Task: estimate the DFT-PBEsol result for wz-GaN:Ca,Ta with 25% Ca and 12.5% Ta as percentages of all cation sites (unstressed single-domain crystal, disorder represented by a single Ga30Ca12Ta6N48 quasirandom cell) (remark: not checked against measurements).
Answer: elastic constant C11 202 GPa, elastic constant C12 97 GPa, elastic constant C13 86 GPa, elastic constant C33 157 GPa and elastic constant C44 43 GPa

Task: estimate the a mean-field microkinetic model on RPBE//rev-vdW-DF2 (worse than guessing on published processes) result for three-step thermal ALD of CoAl with Co(CO)3(NO), AlCl3 and H2 pulses, in that order, on CoAl(110) with mixed Al–Co termination (doses: 10 Pa for 2 s then 100 Pa for 10 s then 100 Pa for 10 s, with 5 s purges) (remark: this model missed its lab check; growth from the precursor alone may be false; the model has no sink for the precursor's carbon, so any that stays limits growth; saturation is unsure, as dense layers rebuild the surface; self-limited growth, off the film's composition, with solid AlN favoured).
Answer: net number of Al atoms deposited per unit area per cycle at 300 °C 0.0093 atoms/nm² and net number of Co atoms deposited per unit area per cycle at 300 °C 1.4 atoms/nm²